1. Ta4NbVN6 [No. 174], at 2.5 GPa: DFT-r2SCAN volume per atom 11 Å3/atom